Computed values

HfO₂, polar orthorhombic Pca21 structure, O sublattice 3.12% vacant with no charge compensation, (111) film, in-plane strain 0% (biaxial), Hf₃₂O₆₂ cell, uniform P → −P with polar and spacer layers swapped / HSE06 on r²SCAN+rVV10 geometries (remark: not checked against measurements; may be too low, as this method's own top may lie elsewhere; another path to the same state is lower) / energy barrier for polarization reversal: 68.6 meV per formula unit
yttrium-doped wurtzite ZnO (4.17% of the cation sites) with 2.08% compensating cation vacancies, no applied stress, one quasirandom Zn₄₅Y₂O₄₈ supercell, single-domain homogeneous reversal by way of the h-BN-type structure / GGA-PBEsol (remark: not checked against measurements; includes an atom's hop to another site) / energy barrier for polarization reversal: 123.5 meV per formula unit / energy difference between the reversed and initial states at fixed dopant positions: 2.5 meV per formula unit
polar orthorhombic (Pca21) Hf0.5Zr0.5O2 with Eu on 6.25% of the cation sites and compensating vacancies on 1.56% of the O sites, stress-free, one quasi-random Hf15Zr15Eu2O63 cell, uniform polarization reversal with oxygen crossing the cation planes, through Pbcm / HSE06 on r²SCAN+rVV10 geometries (remark: not checked against measurements) / energy barrier for polarization reversal: 170.3 meV per formula unit
Y-doped wurtzite Al₀.₆₇Sc₀.₃₃N with Y on 16.7% of cation sites, (0001) film, in-plane biaxial strain 0%, a single quasi-random Al₂₄Sc₁₆Y₈N₄₈ configuration, best (lowest) unconstrained path found for reversing P in 48 f.u. / GGA-PBEsol (remark: not checked against measurements) / energy barrier for polarization reversal: 40.9 meV per formula unit